Simulation summary

trigonal Sn$_3$Pb$_3$S$_4$Se$_2$ in P3m1, #156, -3% uniaxial deformation along [11$\bar{2}$0], cell otherwise fixed by r2SCAN -> mean distance to the nearest neighbour 2.860 Å, shortest distance from Pb to its first shell of neighbours 2.875 Å, longest distance from Pb to its first shell of neighbours 3.121 Å
1T-HfTe2 in P-3m1, +1.6% uniaxial strain along [11-20], other dimensions held by r2SCAN+D3(BJ) -> mean distance to the nearest neighbour 2.877 Å, shortest distance from Te to its first shell of neighbours 2.877 Å, longest distance from Te to its first shell of neighbours 2.888 Å
double perovskite Pb2FeMoO6, fixed Ba2FeMoO6 cell by r2SCAN -> mean distance to the nearest neighbour 2.150 Å, mean distance from the Pb site to its 12 nearest neighbours 2.853 Å
monoclinic lanthanum niobium oxide La$_5$Nb$_2$O$_{12}$ in C2/m, #12, +2.25% uniaxial deformation along [100], cell otherwise fixed by r2SCAN -> mean distance to the nearest neighbour 2.216 Å, shortest distance from La to its first shell of neighbours 2.432 Å, longest distance from La to its first shell of neighbours 2.576 Å
La3In4Ge2 in C2/m, +3% biaxial strain in the (001) plane, other dimensions held by r2SCAN -> mean distance to the nearest neighbour 2.907 Å, shortest distance from In to its first shell of neighbours 2.739 Å, longest distance from In to its first shell of neighbours 2.869 Å
B19 IrW, +2.4% uniaxial deformation along [001], cell otherwise fixed by r2SCAN -> mean distance to the nearest neighbour 2.727 Å, shortest distance from Ir to its first shell of neighbours 2.727 Å, longest distance from Ir to its first shell of neighbours 2.859 Å
tetragonal intermetallic FePt$_5$ in P4/mmm, #123, up-up-down spin configuration by PBEsol -> mean distance to the nearest neighbour 2.678 Å
Zn$_2$SiO$_4$-V, (100)-plane biaxial strain: -3.6%, cell clamped out of plane by r2SCAN -> mean distance to the nearest neighbour 1.761 Å, shortest distance from Si to its first shell of neighbours 1.614 Å, longest distance from Si to its first shell of neighbours 1.669 Å
tetragonal strontium iridium platinum silicide Sr$_2$IrPtSi$_2$ in P$\bar{4}$m2, #115, shear strain of +5.4% between the [100] and [001] directions by r2SCAN -> mean distance to the nearest neighbour 2.672 Å, shortest distance from Sr to its first shell of neighbours 3.177 Å, longest distance from Sr to its first shell of neighbours 3.460 Å
NaLiPb2Cl6 in R3, on the lattice of NaLiSn2Cl6 by PBEsol -> mean distance to the nearest neighbour 2.649 Å, mean distance from the Pb site to its first shell of neighbours 2.864 Å
tetragonal strontium lead tungsten oxide SrPbW$_2$O$_8$ in I$\bar{4}$, #82, same cell size and shape as BaSrW$_2$O$_8$ by HSE06 -> mean distance to the nearest neighbour 1.937 Å, mean distance from the Pb site to its 8 nearest neighbours 2.704 Å
hexagonal intermetallic SrCaPt$_6$Al$_4$ in P6/mmm, #191, same cell size and shape as SrCaPt$_6$Ga$_4$ by r2SCAN -> mean distance to the nearest neighbour 2.669 Å, mean distance from the Al site to its 6 nearest neighbours 2.557 Å
triclinic intermetallic NiPtIr$_{12}$ in P$\bar{1}$, #2, same cell size and shape as NiPtCu$_{12}$ by r2SCAN -> mean distance to the nearest neighbour 2.519 Å, mean distance from the Ir site to its 12 nearest neighbours 2.549 Å
tetragonal Ge$_3$ZrO$_8$ in P$\bar{4}$2m, #111, same cell size and shape as Hf$_3$ZrO$_8$ by PBEsol -> mean distance to the nearest neighbour 1.919 Å, mean distance from the Ge site to its 4 nearest neighbours 1.917 Å
cinnabar CdTe in P3$_1$21, #152, shear strain of +2.4% between the [11$\bar{2}$0] and [0001] directions by PBEsol -> mean distance to the nearest neighbour 2.818 Å, shortest distance from Cd to its first shell of neighbours 2.815 Å, longest distance from Cd to its first shell of neighbours 2.840 Å
monoclinic niobium nickel oxide Nb$_3$NiO$_8$ in Cm, #8, same cell size and shape as V$_3$NiO$_8$ by r2SCAN -> mean distance to the nearest neighbour 1.884 Å, mean distance from the Nb site to its first shell of neighbours 1.987 Å